r2SCAN run on OsSi4Sb4 [P1] finished: E_f = 0.05 eV atom⁻¹
TM run on Nb5Cu [P4/mmm] finished: V/N = 16.8 Å³/atom